First-principles data

Sc2NiGa [P4/mmm], (110) surface, 4.5 Å film by HSE06 -> vacuum work function 3.59 eV
SrPtCu4 [#187], Na_Sr, 1 in 6 by GGA-PBEsol -> lattice parameter along the a axis 5.161 Å, c 4.078 Å, mean dopant–neighbour distance over the 18 closest atoms 3.153 Å, volume change per atom -1.244 %
WSSe [#51] by HSE06+D3(BJ) (remark: doubtful) -> electron effective mass m* 0.46 m₀
RuCl2Br [Cc], neutral Cl vacancy (site 1 of 2), 32-atom cell, from the pure elements by MACE-MPA-0 (machine-learned potential) (remark: doubtful: it includes the strain energy of another functional's geometry) -> defect formation energy 2.20 eV
Pt5Ni3Ge7Si [#6] by optB88-vdW -> density of states within about 0.4 eV of the Fermi energy 0.322 states/eV per atom
HfPt4S4Se6 [#12], neutral Va_Se (site 1 of 3), 30-atom cell by rVV10 -> density of states within about 0.4 eV of the Fermi energy 0.251 states/eV per atom
NiCu2Al [#123] by SevenNet-l3i5 (machine-learned potential) -> incompressibility 152 GPa
Zr2Zn3Ga3 [#47], Si_Ga (next to 2 Ga, 6 Zn and 4 Zr), 1 in 12 by GGA-PBEsol -> substitutional energy 0.11 eV
K2MgZrSeS3 [Pm] by r²SCAN -> formation energy from the elements -1.68 eV atom⁻¹
Mg2Sc2MnS6 [#12], (110) facet, 15.7 Å film by r²SCAN -> ionization energy 5.31 eV
Ti2MoGa2 [#127], Zn_Ga, 1 in 12 by r²SCAN -> lattice parameter along the a axis 6.774 Å, c 3.410 Å, mean dopant–neighbour distance over the 9 closest atoms 2.625 Å, volume change per atom -0.040 %
V7Ru [#139], (100) facet, 8.4 Å film by GGA-PBEsol -> vacuum work function 4.78 eV
Tl2HgSnTe4 [#121], (100) facet, 16.8 Å film by r²SCAN+rVV10 (remark: doubtful: it includes the strain energy of another functional's geometry) -> surface energy per unit area 0.30 J m-2
FrMnO6At [#149], neutral Mn_i, 27-atom cell, from the pure elements by HSE06 (remark: not the ground state; doubtful: it includes the strain energy of another functional's geometry) -> defect formation energy 0.61 eV
ZrTe2 (zirconium ditelluride) [#12], (010) facet, 3.9 Å film by r²SCAN -> electron affinity (EA) 4.53 eV
Sc2Co6B [#225], neutral Va_Co, 36-atom cell, from the pure elements by BEEF-vdW (remark: doubtful: it includes the strain energy of another functional's geometry) -> defect formation energy 0.78 eV
YCoSn [#62] by r²SCAN+rVV10 -> formation energy from the elements -0.47 eV atom⁻¹
SrSiO3 (strontium metasilicate) [#2], Na_Sr (site 3 of 3), 1 in 6 by r²SCAN -> substitutional energy 5.38 eV
Ba2SnBiO6 [#225], Zr_Sn, 1 in 4 by HSE06 -> density of states within about 0.4 eV of the Fermi energy 0.147 states/eV per atom
ordered Ba0.5Sr0.5Mg2 [#216], neutral H_i, 24-atom cell, from the pure elements by MACE-MPA-0 (machine-learned potential) -> defect formation energy -0.50 eV
GaSb (gallium antimonide) [#166], (11-20) facet, 8.7 Å film by PET-MAD-S 1.6 (machine-learned potential) -> surface energy per unit area 0.62 J m-2
CdNiF4, (010)-oriented slab, about 10 Å thick ({110} on the underlying tetragonal axes), with H for the outermost F by HSE06 (remark: doubtful) -> ionization energy 5.68 eV
Hf2CoNi6, (001)-oriented slab, about 12 Å thick (on the ordered crystal's own axes) by HSE06 -> density of states within about 0.2 eV of the Fermi energy 0.335 states/eV per atom, DOS spin polarization near EF 6.01 %, maximum local spin moment 1.914 μB
Ta2Mo3 [#123], (001) facet, 8.0 Å film by HSE06 -> theoretical VBM–CBM gap 0.00 eV